Simulation summary

At the r2SCAN+rVV10 level, monoclinic Cd$_4$SbP$_3$ (space group #4) shows a B$_0$ of 64 GPa. At the r²SCAN level, G-phase MnAl$_{12}$ shows a B$_0$ of 82 GPa.